Computed values

a-InGaO (In:Ga = 1:5), O atom (neighbours Ga at 1.89 Å (which has 4 O), Ga at 1.92 Å (4 O), In at 2.25 Å (5 O), In at 2.53 Å (5 O); 2.51 Å from the defect) at an O vacancy (charge +2; the missing O was bonded to 1 In and 3 Ga; nearest metals In at 2.0 Å, Ga at 2.2 Å, Ga at 2.4 Å, Ga at 2.8 Å and Ga at 3.3 Å), 1 eV smearing, energy calibration from the experimental ZnO peak position by LAK with a full core hole on r²SCAN geometries (remark: such values missed their lab check; a learned potential made the glass; includes a lasting rearrangement of the glass) → O K-edge absorption threshold (taken at a cross-section of 0.25 Mb) 532.27 eV, O K-edge XAS centroid (528–548 eV) 538.39 eV, O K-edge XANES peak energy (peak 1 of 3) 533.3 eV, absorption peak position E_peak at the O K edge (peak 2 of 3) 537.2 eV, energy of the 3rd of 3 peaks in the O K-edge XAS spectrum 540.2 eV
a-InZnO (In:Zn = 1:5), O atom (neighbours Zn at 1.96 Å (which has 4 O), Zn at 1.97 Å (4 O), In at 2.18 Å (6 O), Zn at 2.35 Å (5 O)), no defects, quench #6, broadening = 1 eV, energy calibrated to expt. ZnO peak by r²SCAN with a full core hole (remark: such values missed their lab check; a learned potential made the glass) → O K-edge absorption threshold (taken at a cross-section of 0.25 Mb) 531.52 eV, O K-edge XAS centroid (528–548 eV) 538.28 eV, O K-edge XANES peak energy (peak 1 of 3) 533.6 eV, absorption peak position E_peak at the O K edge (peak 2 of 3) 537.1 eV, energy of the 3rd of 3 peaks in the O K-edge XAS spectrum 542.8 eV
a-GaZnO (Ga:Zn = 1:5), O atom (neighbours Zn at 1.95 Å (which has 4 O), Zn at 1.96 Å (4 O), Zn at 2.00 Å (4 O), Ga at 2.11 Å (5 O)), no defects, quench #3, broadening = 1 eV, energy calibrated to expt. ZnO peak by r²SCAN with a full core hole (remark: such values missed their lab check; a learned potential made the glass) → O K-edge absorption threshold (taken at a cross-section of 0.25 Mb) 532.20 eV, O K-edge XAS centroid (528–548 eV) 538.66 eV, O K-edge XANES peak energy (peak 1 of 2) 534.3 eV, absorption peak position E_peak at the O K edge (peak 2 of 2) 543.9 eV
a-InGaZnO (In:Ga:Zn = 1:4:1), O atom (neighbours Ga at 1.77 Å (which has 4 O), Zn at 1.89 Å (3 O), Zn at 1.97 Å (4 O); 2.94 Å from the defect) at an O vacancy (charge +2; the missing O was bonded to 3 Ga; nearest metals Ga at 2.3 Å, Ga at 2.3 Å, Ga at 2.9 Å, Zn at 3.0 Å and Ga at 3.0 Å), 1 eV smearing, energy calibration from the experimental ZnO peak position by r²SCAN with half a core hole (remark: such values missed their lab check; a learned potential made the glass; includes a lasting rearrangement of the glass) → O K-edge absorption threshold (taken at a cross-section of 0.25 Mb) 532.27 eV, O K-edge XAS centroid (528–548 eV) 539.04 eV, O K-edge XANES peak energy (peak 1 of 3) 534.9 eV, absorption peak position E_peak at the O K edge (peak 2 of 3) 537.3 eV, energy of the 3rd of 3 peaks in the O K-edge XAS spectrum 543.3 eV
a-GaZnO (Ga:Zn = 1:1), O atom (neighbours Zn at 1.87 Å (which has 4 O), Zn at 1.99 Å (4 O), Zn at 2.00 Å (4 O), Zn at 2.28 Å (5 O)), no defects, quench #4, broadening = 1 eV, energy calibrated to expt. ZnO peak by LAK with a full core hole on r²SCAN geometries (remark: such values missed their lab check; a learned potential made the glass) → O K-edge absorption threshold (taken at a cross-section of 0.25 Mb) 531.59 eV, O K-edge XAS centroid (528–548 eV) 538.17 eV, O K-edge XANES peak energy (peak 1 of 2) 533.6 eV, absorption peak position E_peak at the O K edge (peak 2 of 2) 535.8 eV
amorphous In-Ga oxide (In:Ga = 1:2), O atom (neighbours Ga at 1.85 Å (which has 4 O), Ga at 1.86 Å (4 O), In at 2.11 Å (5 O)), defect-free, quenched sample 8, 1 eV broadening, energy scale calibrated to ZnO's measured peak by r²SCAN with half a core hole (remark: such values missed their lab check; a learned potential made the glass) → O K-edge absorption threshold (taken at a cross-section of 0.25 Mb) 532.79 eV, O K-edge XAS centroid (528–548 eV) 539.11 eV, O K-edge XANES peak energy (peak 1 of 4) 534.8 eV, absorption peak position E_peak at the O K edge (peak 2 of 4) 537.3 eV, energy of the 3rd of 4 peaks in the O K-edge XAS spectrum 542.2 eV, oxygen K-edge absorption peak energy (4th of 4 peaks) 546.6 eV
reduced-density amorphous InGaZnO4 (ρ = 4.75 g cm⁻³), O atom (neighbours Ga at 1.81 Å (which has 4 O), Zn at 1.89 Å (4 O), Zn at 1.93 Å (4 O)), no defects, quench #8, broadening = 1 eV, energy calibrated to expt. ZnO peak by r²SCAN with a full core hole (remark: such values missed their lab check; a learned potential made the glass) → O K-edge absorption threshold (taken at a cross-section of 0.25 Mb) 532.16 eV, O K-edge XAS centroid (528–548 eV) 538.66 eV, O K-edge XANES peak energy (peak 1 of 4) 535.2 eV, absorption peak position E_peak at the O K edge (peak 2 of 4) 538.0 eV, energy of the 3rd of 4 peaks in the O K-edge XAS spectrum 541.9 eV, oxygen K-edge absorption peak energy (4th of 4 peaks) 545.4 eV
amorphous In-Ga-Zn oxide (In:Ga:Zn = 1:3:6), hydroxyl's O at interstitial H (charge +1) by r²SCAN with a full core hole (remark: such values missed their lab check; a learned potential made the glass; some sites aren't minima in HSE06; some sites include a lasting rearrangement of the glass) → O K-edge onset (σ = 0.25 Mb, 1 eV broadening, calibrated to expt. ZnO peak, avg. of 31 sites) 533.64 eV, O K-edge XANES onset energy (minimum across 31 sites, 0.25 Mb cross-section criterion, 1 eV broadening, energy scale aligned with the measured ZnO peak) 533.03 eV, highest O K-edge XAS onset energy among 31 sites (at a cross section of 0.25 Mb, broadened by 1 eV, aligned to the experimental ZnO peak) 534.21 eV, 1σ spread in the O K-edge onset energy across 31 sites 0.35 eV, ⟨E_onset⟩ of O K-edge XAS over the 7 sites bound to 1 Ga and 1 Zn (σ = 0.25 Mb, 1 eV smearing, energy scale set by the measured ZnO peak) 533.60 eV, ⟨E_onset⟩ of O K-edge XAS over the 3 sites bound to 1 Ga and 2 Zn (σ = 0.25 Mb, 1 eV smearing, energy scale set by the measured ZnO peak) 534.00 eV
a-InZnO (In:Zn = 1:2), O atom (neighbours Zn at 1.96 Å (which has 4 O), Zn at 2.09 Å (4 O), In at 2.19 Å (6 O), In at 2.21 Å (6 O)), no defects, quench #3, broadening = 1 eV, energy calibrated to expt. ZnO peak by LAK with a full core hole on r²SCAN geometries (remark: such values missed their lab check; a learned potential made the glass) → O K-edge absorption threshold (taken at a cross-section of 0.25 Mb) 531.84 eV, O K-edge XAS centroid (528–548 eV) 538.42 eV, O K-edge XANES peak energy (peak 1 of 2) 534.0 eV, absorption peak position E_peak at the O K edge (peak 2 of 2) 537.2 eV
a-GaZnO (Ga:Zn = 5:1), O atom (of a hydroxyl; neighbours Ga at 1.84 Å (which has 4 O), Ga at 1.89 Å (5 O); H at 1.044 Å; 1.04 Å from the defect) at interstitial H (charge +1; as a hydroxyl; nearest metals Ga at 2.3 Å, Ga at 2.4 Å, Zn at 2.4 Å, Ga at 2.7 Å and Ga at 2.8 Å), 1 eV smearing, energy calibration from the experimental ZnO peak position by r²SCAN with a full core hole (remark: such values missed their lab check; a learned potential made the glass) → O K-edge absorption threshold (taken at a cross-section of 0.25 Mb) 534.26 eV, O K-edge XAS centroid (528–548 eV) 540.01 eV, O K-edge XANES peak energy (peak 1 of 2) 538.7 eV, absorption peak position E_peak at the O K edge (peak 2 of 2) 541.2 eV
amorphous In-Ga-Zn oxide (In:Ga:Zn = 2:2:1), O atom (neighbours Ga at 1.81 Å (which has 4 O), Ga at 1.95 Å (5 O), Zn at 2.08 Å (5 O)), defect-free, quenched sample 6, 1 eV broadening, energy scale calibrated to ZnO's measured peak by LAK with a full core hole on r²SCAN geometries (remark: such values missed their lab check; a learned potential made the glass) → O K-edge absorption threshold (taken at a cross-section of 0.25 Mb) 532.25 eV, O K-edge XAS centroid (528–548 eV) 538.55 eV, O K-edge XANES peak energy (peak 1 of 3) 534.5 eV, absorption peak position E_peak at the O K edge (peak 2 of 3) 537.4 eV, energy of the 3rd of 3 peaks in the O K-edge XAS spectrum 542.4 eV
a-InGaO (In:Ga = 2:1), O atom (neighbours Ga at 1.89 Å (which has 4 O), Ga at 2.02 Å (5 O), In at 2.19 Å (7 O), In at 2.23 Å (6 O)), no defects, quench #2, broadening = 1 eV, energy calibrated to expt. ZnO peak by r²SCAN with a full core hole (remark: such values missed their lab check; a learned potential made the glass) → O K-edge absorption threshold (taken at a cross-section of 0.25 Mb) 532.35 eV, O K-edge XAS centroid (528–548 eV) 538.82 eV, O K-edge XANES peak energy (peak 1 of 4) 534.6 eV, absorption peak position E_peak at the O K edge (peak 2 of 4) 538.6 eV, energy of the 3rd of 4 peaks in the O K-edge XAS spectrum 541.5 eV, oxygen K-edge absorption peak energy (4th of 4 peaks) 545.7 eV